- Ga6N2P3As [P3m1]: PBEsol single-crystal elastic constant C33 212.4 GPa, single-crystal elastic constant C44 44.25 GPa, Hill-averaged Poisson ratio 0.280, hardness (Vickers, empirical estimate) 7.394 GPa, longitudinal wave velocity of the polycrystalline aggregate 5.737 km s⁻¹, shear sound speed (polycrystalline) 3.172 km s⁻¹